Simulation summary

When the reaction MoOCl4* → MoCl4* + O* on Mo(110) precovered with 10.7 H per nm² (1.12 nm² cell) is calculated with RPBE//rev-vdW-DF2 (remark: an adsorbed state may be short-lived; it may split as it lands; the layer rearranges into a higher form than its reference, and a lower one may exist; no saddle, as the path falls straight to the products), the proposed-path barrier height above the adsorbed initial state is 0.19 eV.